Computed values

A Zn-vacancy complex in diamond cubic silicon (charge -1, spin 1/2, about Cs symmetry, nucleus: Si with 3 Si at 2.36 to 2.40 Å and 1 Zn at 2.72 Å, 4.13 Å from the atom with the most spin, mean of 2 alike) was studied in PBEsol on HSE06 geometries, where its Voronoi spin population of the atom equals 0.036 electrons. Re at the Ga position in IGZO (InGaZnO4) (P2/m) (Ga and Zn ordered in rows, charge +3, spin 1/2, about Cs symmetry, nucleus: In with 6 O at 2.11 to 2.36 Å, 3.72 Å from the atom with the most spin, mean of 2 alike) was studied in r²SCAN on HSE06 geometries, where its Voronoi spin population of the atom equals 0.002 electrons. O at the N position in beta-silicon nitride (charge -2, spin 1/2, on the N site with 3 Si at a mean 1.74 Å, about C1 symmetry, nucleus: Si with 4 N at 1.73 to 1.74 Å, 3.1 Å from the atom with the most spin) was studied in DD-PBE0 on HSE06 geometries (remark: this charge is never the stable one), where its Voronoi spin population of the atom equals 0.016 electrons. Within HSE06, a defect pair of B at the Si position and Sn at the Si position in quartz (silica) (P3221) (charge 0, spin 1/2, about C1 symmetry, nucleus: Si with 4 O at 1.61 to 1.63 Å, 3.86 Å from the atom with the most spin) is found to have a Voronoi spin population of the atom of 0.000 electrons. A defect pair of P at the Ge position and a missing Si atom in zincblende Si0.5Ge0.5 (F-43m) (an ordered alloy, charge -1, spin 1, about C3v symmetry, nucleus: P with 3 Si at 2.30 Å, part of the defect, 3.72 Å from the atom with the most spin) was studied in DD-PBE0 on HSE06 geometries (remark: the ground state is unsure), where its Voronoi spin population of the atom equals 0.014 electrons. Within r²SCAN on HSE06 geometries, C at the O position in baddeleyite (zirconia) (charge +3, spin 1/2, on the O site with 3 Zr at a mean 2.09 Å, about C1 symmetry, nucleus: C with 2 O at 1.38 to 1.39 Å and 3 Zr at 2.33 to 2.64 Å, part of the defect and with the most spin) is found to have a Voronoi spin population of the atom of 0.511 electrons. The O self-interstitial in monoclinic hafnium oxide (P21/c) (charge +1, spin 1/2, about C1 symmetry, nucleus: Hf with 8 O at 2.04 to 2.77 Å, 2.77 Å from the atom with the most spin) was studied in PBEsol on HSE06 geometries, where its Voronoi spin population of the atom equals 0.001 electrons. Within PBEsol on HSE06 geometries, a defect pair of a C-on-Si antisite and a missing Si atom in 4H-silicon carbide (4H polytype, charge -3, spin 1/2, on the hexagonal site of Si and the quasi-cubic site of Si, about Cs symmetry, nucleus: Si with 4 C at 1.86 to 1.92 Å, 1.88 Å from the atom with the most spin, mean of 2 alike) is found to have a Voronoi spin population of the atom of 0.011 electrons. Ti on Hf's site in HfZrO4 (Pc) (polar orthorhombic phase, Hf and Zr in alternate (001) planes, charge -2, spin 1, about C1 symmetry, nucleus: Hf with 7 O at 2.06 to 2.23 Å, 3.46 Å from the atom with the most spin) was studied in HSE06, where its Voronoi spin population of the atom equals 0.007 electrons and its d contribution to the site's PAW-sphere spin magnetisation equals 0.006 electrons. An O-vacancy complex in diamond (carbon) (charge -2, spin 1, about Cs symmetry, nucleus: C with 4 C at 1.54 to 1.55 Å, 5.14 Å from the atom with the most spin, mean of 2 alike) was studied in r²SCAN on HSE06 geometries, where its Voronoi spin population of the atom equals 0.028 electrons. Au at the Zn position in wurtzite zinc oxide (charge +2, spin 1/2, about Cs symmetry, nucleus: Au with 5 O at 2.01 to 2.31 Å, part of the defect, 2.31 Å from the atom with the most spin) was studied in DD-PBE0 on HSE06 geometries, where its Voronoi spin population of the atom equals 0.211 electrons. Zr at the Al position in alpha-alumina (R-3c) (charge -1, spin 1, about C3 symmetry, nucleus: Al with 6 O at 1.84 to 1.97 Å, 4.76 Å from the atom with the most spin, mean of 3 alike) was studied in r²SCAN on HSE06 geometries, where its Voronoi spin population of the atom equals 0.002 electrons. Ti on Si's site in Si2N2O (Cmc21) (charge -1, spin 1/2, about C1 symmetry, nucleus: Si with 1 O at 1.64 Å and 3 N at 1.67 to 1.74 Å, 3.09 Å from the atom with the most spin) was studied in HSE06, where its Voronoi spin population of the atom equals 0.009 electrons, its s-projected spin magnetization within the atom's PAW sphere equals 0.003 electrons, its integrated p spin density inside the atomic PAW sphere equals 0.004 electrons and its d contribution to the site's PAW-sphere spin magnetisation equals 0.001 electrons. Within r²SCAN on HSE06 geometries, a defect pair of a missing Ga atom and an interstitial F atom in wurtzite gallium nitride (P63mc) (charge -1, spin 1/2, about C1 symmetry, nucleus: F with 1 N at 1.44 Å, part of the defect, 2.51 Å from the atom with the most spin) is found to have a Voronoi spin population of the atom of 0.025 electrons. Si on Hf's site in HfSiO4 (I41/amd) (charge +2, spin 1, about C1 symmetry, nucleus: Hf with 8 O at 2.05 to 2.56 Å, 4.07 Å from the atom with the most spin) was studied in PBEsol on HSE06 geometries (remark: a lower, rearranged state exists), where its Voronoi spin population of the atom equals -0.009 electrons. Al on Ti's site in rutile TiO2 (P42/mnm) (charge 0, spin 1/2, about C1 symmetry, nucleus: O with 3 Ti at 1.90 to 2.02 Å, 2.77 Å from the atom with the most spin, mean of 2 alike) was studied in r²SCAN on HSE06 geometries, where its Voronoi spin population of the atom equals 0.029 electrons.